We ran DFT-r2SCAN on an As vacancy near the interface of Al2O3 on cation-terminated In0.5Ga0.5As(001) (at a depth of 1.9 Å in In0.5Ga0.5As from interface 2 with Al2O3, bottom In0.5Ga0.5As(001) face with cation termination, site with bonds to 2 Ga and 2 In) (remark: one site in one model; one charge is only metastable; includes a wider rearrangement of the stack; the same calculation in HSE06 missed its lab check) and found that its E(+1/0) − EV, with EV of In0.5Ga0.5As is 0.54 eV, its E(+1/-1) − EV, with EV of In0.5Ga0.5As is 0.48 eV, its E(0/-1) − EV, with EV of In0.5Ga0.5As is 0.43 eV and its E(-1/-2) − EV, with EV of In0.5Ga0.5As is 1.35 eV.